Computed values

Bi<sub>2</sub>Si<sub>3</sub>O<sub>9</sub> (space group No. 176) by an optimally tuned hybrid (PBE-based) -> optimally tuned short-range exact-exchange fraction 29.8 %, WF spread Ω for the orbital used to tune the hybrid 0.90 Å²
ThMnAl (space group Imma) by r2SCAN -> volume per atom 20.9 Å³/atom
Al<sub>3</sub>Pd<sub>4</sub>Ge (space group No. 146) by r2SCAN -> volume per atom 14.6 Å³/atom
double perovskite WCoCa<sub>2</sub>O<sub>6</sub> by r2SCAN+U -> magnetic moment 0.00 μB/atom